lithium osmium tungsten oxide LiOsWO6 in P-421m / a study of an altermagnet's splitting in HSE06 (with r2SCAN's k-mesh correction) / average altermagnetic splitting ⟨ΔE⟩ from HSE06 0.170 eV
MnBrCl in Pmn21 / a study of an altermagnet's splitting in HSE06 (with r2SCAN+U+rVV10's k-mesh correction) / average altermagnetic splitting ⟨ΔE⟩ from HSE06 0.073 eV
MnTcO3 in Pnma / a study of an altermagnet's splitting in HSE06 (with r2SCAN+U's k-mesh correction) (remark: from a coarse k-mesh) / average altermagnetic splitting ⟨ΔE⟩ from HSE06 0.049 eV
lithium ruthenium oxide LiRuO3 in R3c / a study of an altermagnet's splitting in HSE06 (with r2SCAN's k-mesh correction) (remark: from a coarse k-mesh) / average altermagnetic splitting ⟨ΔE⟩ from HSE06 0.083 eV